interstitial O2 molecule in 3:2:1 amorphous In-Ga-Zn oxide (ratio In:Ga:Zn) / HSE06 (relaxed in HSE06) (remark: a learned potential made the glass; not checked against measurements, and a related check on crystals missed) / standard deviation over sites beside voids of the effective correlation energy U: 0.44 eV
an interstitial O2 molecule in amorphous InGaZnO4 of low density (5.53 g/cm³) / HISS (remark: a learned potential made the glass; not checked against measurements, and a related check on crystals missed) / standard deviation over sites beside voids of the effective correlation energy U: 0.53 eV
interstitial O2 molecule in 4:2:3 amorphous In-Ga-Zn oxide (ratio In:Ga:Zn) / HISS (remark: a learned potential made the glass; not checked against measurements, and a related check on crystals missed) / standard deviation over sites beside voids of the effective correlation energy U: 0.23 eV
an interstitial O2 molecule in amorphous In-Ga oxide (In:Ga = 2:1) / r2SCAN meta-GGA (remark: a learned potential made the glass; not checked against measurements, and a related check on crystals missed) / standard deviation over sites beside voids of the effective correlation energy U: 0.49 eV
an interstitial O2 molecule in amorphous In-Ga-Zn oxide (In:Ga:Zn = 1:2:1) / DD-PBE0 (remark: a learned potential made the glass; not checked against measurements, and a related check on crystals missed) / standard deviation over sites beside voids of the effective correlation energy U: 0.36 eV